We ran r²SCAN on polar orthorhombic (Pca21) HfO2 with Mn on 6.25% of the cation sites and compensating vacancies on 3.12% of the O sites (stress-free, one quasi-random Hf30Mn2O62 cell, lowest unconstrained path found for polarization reversal in 32 formula units) (remark: not checked against measurements) and found that its ferroelectric switching barrier is 37.1 meV per formula unit.